Q: What does HSE give for V_N near the Si<sub>3</sub>N<sub>4</sub>/Si(001) interface (at a depth of 4.3 Å in amorphous Si<sub>3</sub>N<sub>4</sub> from interface 2, 3-fold coordinated by Si) (remark: one site in one model; this method missed its lab check)?
A: The transition level above valence band of Si (+1/0) is 0.61 eV, the transition level below conduction band of Si (+1/0) is 0.52 eV, the transition level above valence band of amorphous Si3N4 (+1/0) is 2.14 eV and the transition level below conduction band of amorphous Si3N4 (+1/0) is 2.31 eV.

Task: estimate the r²SCAN result for an O vacancy near the interface of SiO2 on Si(001) (model 3) (2.7 Å into the amorphous SiO2 from interface 1, at a site bonded to 2 Si) (remark: one site in one model; one charge is only metastable; the same calculation in HSE06 missed its lab check).
Answer: transition level above valence band of Si (+1/0) -3.47 eV

Q: What does r²SCAN give for Si dangling bond with two Si and one O back bonds near the Si(001)/HfSiO<sub>4</sub> interface (0.7 Å into the silicon from its upper (001) interface with HfSiO<sub>4</sub> (interface 1)) (remark: one site in one model; the same calculation in HSE06 failed its lab check)?
A: The transition level above valence band of Si (+1/0) is 0.05 eV.

Q: What does TASK give for B_Si at a Si dangling-bond site backed by three Si atoms near the Si(001)/HfO<sub>2</sub> interface (0.6 Å into the silicon from its upper (001) interface with HfO<sub>2</sub> (interface 1)) (remark: one site in one model; one charge is only metastable; the same calculation in HSE06 missed its lab check)?
A: The transition level above valence band of Si (-1/-2) is 1.55 eV.

Task: estimate the TASK result for near-interface H interstitial in Si<sub>4</sub>O<sub>5</sub>N<sub>2</sub>/Si(001) (1.3 Å into Si from interface 1, 1 Si bonds at q = +1, 1 Si bonds at q = -1) (remark: one site in one model; a metastable level in HSE06; includes a wider rearrangement of the stack; a lower state of another sort isn't counted; its depth differs with its charge; the same calculation in HSE06 missed its lab check).
Answer: transition level above valence band of Si (+1/0) 0.64 eV

Task: estimate the r²SCAN result for an O vacancy near the interface of Hf<sub>0.5</sub>Zr<sub>0.5</sub>O<sub>2</sub>/SiO<sub>2</sub> on Si(001) (2.6 Å into the amorphous SiO2 from interface 3, the second interface of SiO2 with Hf0.5Zr0.5O2, at a site bonded to 1 Hf + 1 Si) (remark: one site in one model; one charge is only metastable; the same calculation in HSE06 missed its lab check).
Answer: transition level above valence band of Si (+2/+1) -0.01 eV

Task: estimate the TASK result for Si dangling bond back-bonded to two Si and one O near the interface of the Al<sub>2</sub>O<sub>3</sub>/SiO<sub>2</sub>/Si(001) stack (0.5 Å deep in Si, interface 4, bottom Si(001)/SiO<sub>2</sub> interface) (remark: one site in one model; the same calculation in HSE06 failed its lab check).
Answer: transition level above valence band of Si (+1/0) 0.13 eV

Q: What does HISS give for V_N near the Si<sub>2</sub>N<sub>2</sub>O/Si(001) interface (at a depth of 4.6 Å in amorphous Si<sub>2</sub>N<sub>2</sub>O from interface 2, 3-fold coordinated by Si) (remark: one site in one model; one charge is only metastable; the same calculation in HSE06 missed its lab check)?
A: The transition level above valence band of Si (+1/0) is 2.08 eV and the transition level above valence band of Si (+1/-1) is 1.61 eV.

Q: What does HSE give for Si dangling bond back-bonded to two Si and one O near the interface of the ZrO<sub>2</sub>/SiO<sub>2</sub>/Si(001) stack (0.6 Å into the silicon from its upper (001) interface with SiO<sub>2</sub> (interface 1)) (remark: one site in one model; this method failed its lab check)?
A: The transition level above valence band of Si (+1/0) is 0.41 eV, the transition level below conduction band of Si (+1/0) is 0.71 eV, the transition level above valence band of amorphous SiO2 (+1/0) is 4.38 eV, the transition level below conduction band of amorphous SiO2 (+1/0) is 3.09 eV, the transition level above valence band of amorphous ZrO2 (+1/0) is 3.51 eV and the transition level below conduction band of amorphous ZrO2 (+1/0) is 1.56 eV.